DFT results

1. NbSiC2 (P3m1, #156), ordered P3m1 structure with 12% unlike-atom pairs: DFT-PBEsol crystal density 4.979 g cm⁻³, average nearest-neighbour interatomic distance 1.964 Å, lattice parameter along the a axis 3.205 Å, c-axis length 21.74 Å
2. fluorite-type magnesium hydride: DFT-PBEsol crystal density 1.663 g cm⁻³, average nearest-neighbour interatomic distance 2.043 Å, lattice parameter along the a axis 4.719 Å, closest interatomic contact involving magnesium 2.043 Å [experiment: MgH2 (β, rutile type, P42/mnm): density = 1.42 g/cm³ (calculated from unit cell)]
3. Mo7W (Im-3m, #229), -3% [001] uniaxial strain: DFT-PBEsol crystal density 11.70 g cm⁻³, average nearest-neighbour interatomic distance 2.702 Å, smallest first-neighbour distance of molybdenum 2.702 Å, maximum first-shell bond length around molybdenum 2.702 Å, average Poisson strain 0.817 %
4. AuNi4In3 (P-6m2, #187): DFT-PBEsol crystal density 9.887 g cm⁻³, average nearest-neighbour interatomic distance 2.556 Å, lattice parameter along the a axis 2.930 Å, c-axis length 17.54 Å, mean bond length between the Ni site and its 12 nearest neighbours 2.724 Å
5. TlIn3Sb4 (P3m1, #156): DFT-PBEsol crystal density 6.120 g cm⁻³, average nearest-neighbour interatomic distance 2.832 Å, lattice parameter along the a axis 4.621 Å, c-axis length 15.20 Å, mean bond length between the Sb site and its 4 nearest neighbours 2.837 Å
6. W3ReSe6Te2 (Pmm2, #25): PBE+D3(BJ) crystal density 9.682 g cm⁻³, average nearest-neighbour interatomic distance 2.554 Å, lattice parameter along the a axis 3.339 Å, unit-cell edge length b 13.05 Å, c-axis length 5.772 Å, mean bond length between the Re site and its 6 nearest neighbours 2.525 Å
7. tantalum carbide (TaC) (R3m, #160): rev-vdW-DF2 crystal density 12.38 g cm⁻³, average nearest-neighbour interatomic distance 2.087 Å, lattice parameter along the a axis 3.198 Å, c-axis length 17.53 Å, mean bond length between the Ta site and its 3 nearest neighbours 2.107 Å [experiment: TaC (rock-salt (B1), Fm-3m): density = 14.53 g/cm³ (X-ray diffraction)]
8. Ca3Zn4P4 (Immm, #71): DFT-PBEsol crystal density 4.196 g cm⁻³, average nearest-neighbour interatomic distance 2.559 Å, lattice parameter along the a axis 3.863 Å, unit-cell edge length b 7.979 Å, c-axis length 12.98 Å, mean first-shell distance at the P site 2.649 Å
9. SrCaTe2 (P4/mmm): DFT (r2SCAN) crystal density 4.515 g cm⁻³, average nearest-neighbour interatomic distance 3.277 Å, lattice parameter along the a axis 4.635 Å, c-axis length 6.554 Å, mean bond length between the Te site and its 6 nearest neighbours 3.277 Å
10. SbBN2 (Cmm2): rev-vdW-DF2 crystal density 5.236 g cm⁻³, average nearest-neighbour interatomic distance 1.621 Å, lattice parameter along the a axis 2.806 Å, unit-cell edge length b 6.190 Å, c-axis length 5.865 Å, mean bond length between the Sb site and its 3 nearest neighbours 2.147 Å
11. wurtzite InAs (P63mc): DFT-PBEsol (remark: doubtful) crystal density 5.579 g cm⁻³ [experiment: InAs (F-43m): density = 5.7 g/cm³]
12. TaSi4C5 (R3m, #160): DFT (LDA) crystal density 5.364 g cm⁻³, average nearest-neighbour interatomic distance 1.905 Å, lattice parameter along the a axis 3.113 Å, c-axis length 39.10 Å, mean bond length between the Ta site and its 4 nearest neighbours 2.052 Å
13. GaB3N2Sb2 (Pmm2, #25): rev-vdW-DF2 crystal density 4.710 g cm⁻³, average nearest-neighbour interatomic distance 1.703 Å, lattice parameter along the a axis 3.328 Å, unit-cell edge length b 6.731 Å, c-axis length 5.880 Å, mean first-shell distance at the Sb site 2.169 Å
14. lanthanum indate (LaInO3) (P3m1, #156): DFT-PBEsol crystal density 7.034 g cm⁻³, average nearest-neighbour interatomic distance 2.256 Å, lattice parameter along the a axis 3.736 Å, c-axis length 5.892 Å, mean bond length between the In site and its 4 nearest neighbours 2.163 Å
15. AuZn4Al5 (Cm, #8): DFT-PBEsol crystal density 5.815 g cm⁻³, average nearest-neighbour interatomic distance 2.579 Å, lattice parameter along the a axis 11.72 Å, unit-cell edge length b 3.985 Å, c-axis length 8.488 Å, lattice parameter β (conventional cell) 121.2 deg
16. griceite (lithium fluoride), -0.8% [001] uniaxial strain: DFT-PBEsol crystal density 2.705 g cm⁻³, average nearest-neighbour interatomic distance 1.983 Å, smallest first-neighbour distance of lithium 1.983 Å, maximum first-shell bond length around lithium 2.003 Å, average Poisson strain 0.214 % [experiment: unstrained LiF (rock-salt, Fm-3m): density = 2.6 g/cm³]